Calculated properties

1. TlHgIrCl6 in P312, no. 149: r²SCAN+rVV10 shifted to the HSE06 gap onset of direct absorption at 1 per μm 3.28 eV, calculated onset above band gap 0.43 eV, onset of direct absorption at 10 per μm 3.60 eV, direct absorption at 589 nm 0.00 per μm, efficiency of an ideal solar cell 0.5 μm thick by direct absorption 2.2 %
2. Y6Pt2In in Immm, no. 71: r2SCAN meta-GGA electrons per atom (filled shells, Y 4d) 2.0, band centre from the Fermi level (filled shells, Y 4d) -1.73 eV, electrons per atom (filled shells, Pt 5d) 8.9, band centre from the Fermi level (filled shells, Pt 5d) -3.81 eV, electrons per atom (filled shells, In 5s) 1.2, band centre from the Fermi level (filled shells, In 5s) -5.73 eV
3. Ac2TcO6 in P2_1/c, no. 14: r2SCAN meta-GGA site moments (Tc) 0.51 μB
4. Cd2TeSe in P3m1: r²SCAN+rVV10 electrons per atom (filled shells, Se 4p) 5.2, band centre from the valence band top (filled shells, Se 4p) -2.48 eV
5. ScHfNi4Ga2 in P-6m2: r2SCAN meta-GGA reflectance (450 nm) 44 %, reflectance (550 nm) 43 %, reflectance (633 nm) 50 %, reflectance (650 nm) 52 %
6. Mg4Pt2In5 in P2/m: r2SCAN meta-GGA (remark: metallic, and in good metals electrons carry most of the heat) bulk over shear modulus 2.38, longitudinal sound speed 3.42 km/s, transverse sound speed 1.78 km/s, mean sound speed 1.99 km/s, Debye temperature 215 K, minimum lattice thermal conductivity 0.51 W/(m K)
7. Rb2SnO2S in Cmcm, no. 63: r2SCAN meta-GGA mean Bader charge (Rb) 0.84 e, mean Bader charge (Sn) 2.21 e, mean Bader charge (O) -1.33 e, mean Bader charge (S) -1.23 e
8. Nb3Fe8Pt in P3m1, no. 156: r2SCAN meta-GGA electrons per atom (filled shells, Nb 4d) 4.3, band centre from the Fermi level (filled shells, Nb 4d) -2.56 eV, electrons per atom (filled shells, Fe 3d) 6.7, band centre from the Fermi level (filled shells, Fe 3d) -2.64 eV, electrons per atom (filled shells, Pt 5d) 8.9, band centre from the Fermi level (filled shells, Pt 5d) -3.87 eV
9. MnIn3Br5 in I4/mcm, no. 140: r²SCAN+U+rVV10 mean spins with what they induce (Mn) 5 μB
10. Sr2Zn2SnSi in P-6m2: r2SCAN meta-GGA resistivity times mean free path along worst axis 207 ×10⁻¹⁶ Ω m²
11. TiRhAs in F-43m: r²SCAN shifted to the HSE06 gap direct absorption at 589 nm 0.00 per μm, efficiency of an ideal solar cell 0.5 μm thick by direct absorption 9.4 %
12. BaLa2GeN4 in Cmcm, no. 63: r²SCAN shifted to the HSE06 gap refractive index at 589 nm (along a) 2.89, refractive index at 589 nm (along b) 2.86, refractive index at 589 nm (along c) 2.76
13. BeFe2Br8 in P1: r²SCAN+U+rVV10 calculated least direct gap 1.95 eV
14. Sc3NiN in Cmcm, no. 63: r2SCAN meta-GGA resistivity times mean free path along worst axis 35.7 ×10⁻¹⁶ Ω m², spin polarisation of current 21 %
15. NiPtGeO6 in P-31c: r²SCAN+U mean Bader charge (Ni) 1.46 e, mean Bader charge (Pt) 1.85 e, mean Bader charge (Ge) 2.53 e, mean Bader charge (O) -0.97 e
16. V2CoPt8 in C2/m, no. 12: r2SCAN meta-GGA electrons per atom (filled shells, V 3d) 3.8, band centre from the Fermi level (filled shells, V 3d) -2.41 eV, electrons per atom (filled shells, Co 3d) 7.6, band centre from the Fermi level (filled shells, Co 3d) -2.50 eV, electrons per atom (filled shells, Pt 5d) 8.9, band centre from the Fermi level (filled shells, Pt 5d) -3.78 eV
17. Tl3Th2PuTe6 in C2/m, no. 12: r²SCAN+rVV10 calculated band gap 0.00 eV
18. Ta3Mn2 in P4/mmm, no. 123: r2SCAN meta-GGA states at the Fermi level 0.34 per eV per atom
19. Ba4Si3Br2 in P2_1/c, no. 14: r²SCAN+rVV10 mean electron mass 2.60 m_e
20. RbK2TeF in P4/mmm: r²SCAN + SOC valence split off energy 0.69 eV, valence spin splitting 0.00 meV, valence spin splitting coefficient α 0.00 eV Å, conduction spin splitting 0.00 meV, conduction spin splitting coefficient α 0.00 eV Å
21. ordered Ba0.75Ca0.25S in P4/mmm, no. 123: r²SCAN + SOC valence spin splitting 0.00 meV, valence spin splitting coefficient α 0.00 eV Å, conduction spin splitting 0.00 meV, conduction spin splitting coefficient α 0.00 eV Å
22. VCr3 in P4/mmm, no. 123: r2SCAN meta-GGA calculated band gap 0.00 eV
23. YAuIn3 in I4mm, no. 107: r2SCAN meta-GGA reflectance (450 nm) 63 %, reflectance (550 nm) 61 %, reflectance (633 nm) 62 %, reflectance (650 nm) 63 %
24. Pt4InB in C2/c, no. 15: r2SCAN meta-GGA states at Fermi level with spin-orbit coupling 0.37 per eV per atom